First-principles data

La$_{8}$P$_{3}$Se$_{4}$S [R$\bar{3}$m] by r2SCAN+rVV10 → selenium 4p band centre (filled states only, Fermi level at zero) -4.16 eV, 3p-projected electron count per S site in the occupied bands 4.5, sulfur 3p band centre (filled states only, Fermi level at zero) -4.54 eV
NiCu$_{3}$ [P2/m] by r²SCAN → reflectivity (450 nm) 60 %, reflectivity (550 nm) 66 %, reflectivity (633 nm) 68 %, reflectivity (650 nm) 68 %
TaNb$_{2}$Fe [I4/mmm] by r²SCAN → mean atomic volume 16.4 Å³ per atom
LaAuZn$_{3}$ [Cmcm] by r²SCAN → elastic modulus c$_{11}$ 107 GPa, elastic modulus c$_{12}$ 72.4 GPa, elastic modulus c$_{13}$ 80.7 GPa, elastic modulus c$_{22}$ 107 GPa, elastic modulus c$_{23}$ 71.1 GPa, elastic modulus c$_{33}$ 100 GPa
CrFeCoSi [F$\bar{4}$3m] by r²SCAN → 3p-projected electron count per Si site in the occupied bands 3.1, silicon 3p band centre (filled states only, Fermi level at zero) -4.79 eV
Ag$_{2}$Sc$_{2}$ZrS$_{6}$ [P$\bar{3}$1m] by r²SCAN → G 20.8 GPa, Young's modulus E 56.4 GPa, Poisson's coefficient ν 0.36, volumetric mass density 4.31 g/cm3, inverse volume compressibility 64.7 GPa, universal elastic anisotropy index 5.5
AgZnSn [I4/mmm] by r²SCAN → plasma frequency 7.08 eV, r.m.s. Fermi speed 11.9 ×10⁵ m/s, ρλ 12.7 ×10⁻¹⁶ Ω m², min. plasma freq. 6.31 eV, ω$_{p}$,max 7.43 eV, product of resistivity and electron mean free path along the most favourable axis 11.6 ×10⁻¹⁶ Ω m²
MgZn$_{2}$F$_{6}$ [P$\bar{3}$1m] by r²SCAN → m$_{n}$* parallel to the (001) plane 0.49 m_0, c-axis electron effective mass 0.55 m_0
Ba3Pd4P4 [C2/m] by r²SCAN → plasma frequency 3.07 eV, r.m.s. Fermi speed 3.92 ×10⁵ m/s, ρλ 21.9 ×10⁻¹⁶ Ω m², min. plasma freq. 2.52 eV, ω$_{p}$,max 3.72 eV, product of resistivity and electron mean free path along the most favourable axis 16.0 ×10⁻¹⁶ Ω m²
CaRh2As2 [P4/nmm] by r²SCAN → formation energy from the elements -0.84 eV per atom
La$_{2}$TiPt$_{4}$Si$_{3}$ [P$\bar{4}$m2] by r²SCAN → minimum Pt–Si interatomic distance 2.42 Å, minimum Ti–Pt interatomic distance 2.54 Å, minimum La–Pt interatomic distance 3.28 Å
SbAsO$_{4}$ [P2$_{1}$/c] by HSE → theoretical minimum direct band gap 4.50 eV, theoretical SOC-corrected band gap 4.20 eV, theoretical lowest direct energy gap with spin–orbit effects 4.46 eV
La$_{2}$Zn$_{15}$Ga$_{2}$ [R$\bar{3}$m] by r²SCAN → DOS(E$_{F}$) 0.21 per eV per atom
HoCo4B4 [P4_2/nmc] by r²SCAN → K$_{0}$ 239 GPa
YAg2Zn4 [I4/mmm] by r²SCAN → real part of the relative permittivity at 633 nm -3.6, ε$_{2}$ at 633 nm 20
RbLiCeBr$_{6}$ [P$\bar{3}$1c] by r2SCAN+rVV10 → hull distance 32 meV atom⁻¹, cohesive energy of the solid 3.55 eV per atom, volumetric mass density 3.66 g/cm3
Na$_{4}$AgVCl$_{8}$ [Cmmm] by r2SCAN+U+rVV10 → energy offset ΔE to the next same-spin valence band 0.02 eV
TiPt$_{12}$Sn$_{3}$ [P4/mmm] by r²SCAN → absorption cross section per unit volume of a small sphere in water from 400 to 700 nm 8.7 μm²/μm³, absorption cross section per unit volume of a small sphere in water from 700 to 1350 nm 2.3 μm²/μm³
MoNiB [Pnma] by r²SCAN → molybdenum electric field gradient (V$_{zz}$) -3.33 ×10²¹ V/m², η$_{Q}$(Mo) 0.45, magnitude of C$_{Q}$(Mo) 1.77 MHz, highest-frequency Mo NQR line 0.512 MHz, nickel electric field gradient (V$_{zz}$) 2.53 ×10²¹ V/m², η$_{Q}$(Ni) 0.35
ordered BaSn$_{1.5}$Ge$_{0.5}$ [Pmm2] by r²SCAN → mean atomic volume 34.5 Å³ per atom
Fe$_{2}$Pd$_{3}$Pt$_{2}$ [C2/m] by r²SCAN → elastic modulus c$_{11}$ 276 GPa, elastic modulus c$_{12}$ 186 GPa, elastic modulus c$_{13}$ 129 GPa, elastic modulus c$_{22}$ 264 GPa, elastic modulus c$_{23}$ 156 GPa, elastic modulus c$_{33}$ 288 GPa
Sc$_{3}$Zr$_{3}$RhTe$_{2}$ [P$\bar{6}$2m] by r²SCAN → imaginary part of the interband dielectric function at 0.5 eV 36, imaginary part of the interband dielectric function at 0.75 eV 40, imaginary part of the interband dielectric function at 1 eV 37, imaginary part of the interband dielectric function at 1.25 eV 34, imaginary part of the interband dielectric function at 1.5 eV 31, imaginary part of the interband dielectric function at 2 eV 20
HoCuPb [P6$_{3}$/mmc] by r²SCAN → copper electric field gradient (V$_{zz}$) 2.85 ×10²¹ V/m², η$_{Q}$(Cu) 0.00, magnitude of C$_{Q}$(Cu) 15.1 MHz, highest-frequency Cu NQR line 7.57 MHz, lead electric field gradient (V$_{zz}$) 7.33 ×10²¹ V/m², η$_{Q}$(Pb) 0.00
Hf$_{2}$In$_{4}$Ga [P4/mbm] by r²SCAN → absorption cross section per unit volume of a small sphere in water from 400 to 700 nm 13 μm²/μm³, absorption cross section per unit volume of a small sphere in water from 700 to 1350 nm 4.5 μm²/μm³
Nb$_{2}$RhIr [P4/mmm] by r²SCAN → G 93.9 GPa, Young's modulus E 251 GPa, Poisson's coefficient ν 0.34, volumetric mass density 12.7 g/cm3, inverse volume compressibility 255 GPa, universal elastic anisotropy index 1.2
La$_{8}$Ru$_{3}$Rh$_{2}$ [C2/m] by r²SCAN → 4d-projected electron count per Rh site in the occupied bands 8.4, rhodium 4d band centre (filled states only, Fermi level at zero) -2.57 eV
MgZr2TiN [P4/mmm] by r²SCAN → imaginary part of the interband dielectric function at 0.5 eV 39, imaginary part of the interband dielectric function at 0.75 eV 45, imaginary part of the interband dielectric function at 1 eV 30, imaginary part of the interband dielectric function at 1.25 eV 25, imaginary part of the interband dielectric function at 1.5 eV 22, imaginary part of the interband dielectric function at 2 eV 18
BiNiO$_{4}$ [I4$_{1}$md] by r2SCAN+U → net magnetization 0.17 Bohr magnetons per atom
Tl$_{3}$Ga$_{9}$O$_{2}$S$_{13}$ [P$\bar{6}$] by r²SCAN → energy offset between the first and second valence bands 0.12 eV
Hf$_{2}$TiN$_{2}$ [Pnma] by r²SCAN → unscreened Drude ħω_p 3.00 eV, smallest eigenvalue of the unscreened plasma frequency tensor 2.30 eV, lowest plasmon energy 18.03 eV, −ε$_{1}$/ε$_{2}$ at 633 nm 0.17, solar absorptance of an opaque sample 45 %, visible transmittance T$_{vis}$ at a film thickness of 10 nm 29 %
Zr$_{2}$C [R$\bar{3}$m] by r²SCAN → minimum Zr–C interatomic distance 2.30 Å
Na$_{2}$PbHgBr$_{6}$ [R3] by HSE → theoretical minimum direct band gap 3.11 eV, theoretical SOC-corrected band gap 2.57 eV, theoretical lowest direct energy gap with spin–orbit effects 2.94 eV